Simulation summary

[N12] orthorhombic tridymite (SiO2) in C222_1, +5.4% shear strain between [001] and [100] (remark: doubtful): hole mass (harmonic mean over directions) = 1.983 m_e
[rev-vdW-DF2] Hf3Br2Cl4 in P3m1: hole mass (harmonic mean over directions) = 0.548 m_e
[LAK] Cs2PdTe2 in Immm: hole mass (harmonic mean over directions) = 0.760 m_e
[GAM] LiSeAsS in Cm, +1% biaxial strain in the (100) plane (remark: doubtful): hole mass (harmonic mean over directions) = 0.189 m_e
[rev-vdW-DF2] In2AlTeSe2 in Cm, -1% biaxial strain in the (001) plane: hole mass (harmonic mean over directions) = 0.210 m_e, energy relative to the unstrained cell = 1.491 meV/atom, mean in-plane stress, positive in tension = -0.786 GPa
[r²SCAN] Zn7S3Te4 in R3m: hole mass (harmonic mean over directions) = 0.308 m_e
[r²SCAN] Na2BeGeP2 in P3m1: hole mass (harmonic mean over directions) = 0.712 m_e, median energy of the optical transitions = 4.160 eV
[rVV10] C17H22O5S in P1, at 3 GPa (remark: doubtful): hole mass (harmonic mean over directions) = 3.596 m_e
[LDA] ordered ZnSe0.2Te0.8 in I-4m2: hole mass (harmonic mean over directions) = 0.171 m_e
[r²SCAN] Zn3SSeTe in Imm2: hole mass (harmonic mean over directions) = 0.293 m_e
[r²SCAN] ordered AlGaS2.5Se0.5 in C2, +1.5% biaxial strain in the (001) plane, other dimensions held: hole mass (harmonic mean over directions) = 0.670 m_e, mean in-plane stress, positive in tension = 3.390 GPa
[MS-B86bl] C6H4Br2O2Se in Pc, at 1 GPa (remark: doubtful): hole mass (harmonic mean over directions) = 4.458 m_e